HSE12s gives the (010) surface of MgRhSi2 [Cmcm] (8.9 Å film) a work function Φ of 3.54 eV.

DFT (PBEsol) gives the tetragonal SnTa8(100) surface [I4/mmm] (14.7 Å thick film) a work function Φ of 4.19 eV.

DFT-LDA predicts that the (11-20) surface of AlBAs2 [R3m] (5.5 Å film) (remark: doubtful) has a work function Φ of 5.24 eV.

HSE06 hybrid DFT predicts that a (001)-oriented slab of Al4Ag2La3 (about 8 Å thick, orientation given in the ordered crystal's axes, with magnesium in place of the outermost aluminum) has a work function Φ of 3.26 eV.

DFT (PBEsol) predicts that the cubic ordered Ta0.5Nb0.5W0.5Mo0.5(110) surface [F-43m] (9.1 Å thick film) has a work function Φ of 4.68 eV.

DFT (PBEsol) gives a (10-10)-oriented slab of BiMg5 (approximately 8 Å in thickness, {11-20}-oriented in the parent hexagonal frame, cadmium in place of the outermost magnesium) a work function Φ of 3.81 eV.

AM05 predicts that the orthorhombic CoHfSi2(001) surface [Cmcm] (7.8 Å thick film) has a work function Φ of 4.17 eV.

r2SCAN+SOC predicts that the (010) surface of LaScC [Pmmn] (13.7 Å film) has a work function Φ of 2.65 eV.

HSE06 hybrid DFT gives the tetragonal AuPd8(100) surface [I4/mmm] (16.5 Å thick film) a work function Φ of 4.78 eV.

vdW-DF2 gives the orthorhombic ordered Ta0.5Nb1.5C(100) surface [Pmn21] (9.2 Å thick film) a work function Φ of 3.99 eV.

DFT-LDA gives the tetragonal BiHfMg(100) surface [P4/nmm] (6.5 Å thick film) a work function Φ of 4.09 eV.

vdW-DF-C09 predicts that the orthorhombic InNi4Sb(110) surface [Cmcm] (10.9 Å thick film) has a work function Φ of 4.31 eV.

DFT-LDA gives the (010) surface of Y3Sc7 [C2/m] (7.0 Å film) a work function Φ of 3.09 eV.

PBEsol+SOC gives the tetragonal FeNi(001) surface [I41/amd] (12.4 Å thick film) a work function Φ of 4.69 eV.

r2SCAN meta-GGA gives the (110) surface of Ra2YMoO6 [Fm-3m] (11.9 Å film) a work function Φ of 2.93 eV.

DFT (PBEsol) predicts that the hexagonal MoHfN2(11-20) surface [P-6m2] (8.8 Å thick film) has a work function Φ of 4.07 eV.

optB88-vdW gives the (110) surface of BaAg2Sb2 [P4/nmm] (9.5 Å film) a work function Φ of 4.14 eV.

r2SCAN meta-GGA predicts that the rhombohedral Sn4NiCo(11-20) surface [R-3m] (6.5 Å thick film) has a work function Φ of 4.49 eV.

HSEsol+SOC predicts that the orthorhombic Al8Ir2W(001) surface [Immm] (5.5 Å thick film) has a work function Φ of 4.59 eV.

TASK gives the tetragonal In2Co(101) surface [I4/mcm] (10.5 Å thick film) a work function Φ of 4.13 eV.

r2SCAN meta-GGA gives the (100) surface of AgCu7 [I4/mmm] (7.3 Å film) a work function Φ of 4.45 eV.

r2SCAN+SOC gives the (100) surface of Ca3Ir4Sn4 [I-43m] (8.0 Å film) a work function Φ of 4.37 eV.

DFT (PBEsol) gives the tetragonal AlScGe(100) surface [P4/nmm] (11.6 Å thick film) a work function Φ of 3.89 eV.

DFT-LDA predicts that the (11-20) face of rhombohedral Ti (titanium) [R-3m] (5.8 Å thick film) has a work function Φ of 3.27 eV. Experiment gives Ti (P63/mmc) a work function of 4.3 eV (typical literature value).

DFT (PBEsol) predicts that the (100) surface of Mo2PtPd6 [C2/m] (11.0 Å film) has a work function Φ of 4.60 eV.

r2SCAN meta-GGA gives the (110) surface of VMo [Pm-3m] (10.7 Å film) a work function Φ of 4.64 eV.

optB88-vdW predicts that the orthorhombic Ir3ZrMg2(010) surface [Cmmm] (20.1 Å thick film) has a work function Φ of 4.77 eV.

DFT (PBEsol) gives the (001) surface of Ti2MoC3 [Pnma] (4.6 Å film) a work function Φ of 4.23 eV.

SOGGA predicts that the tetragonal SnFe2U2(100) surface [P4/mbm] (3.6 Å thick film) (remark: doubtful) has a work function Φ of 3.08 eV.

r2SCAN+SOC gives the tetragonal HfSc2Mg(110) surface [P4/mmm] (6.8 Å thick film) a work function Φ of 3.37 eV.

r2SCAN meta-GGA predicts that the (0001) surface of La2Pd6Al [R-3m] (11.6 Å film) has a work function Φ of 4.13 eV.

mBEEF predicts that a two-dimensional (2D) nanosheet of rhombohedral MnGeTe3 [R-3] (1-layer slab) has a work function Φ of 5.24 eV.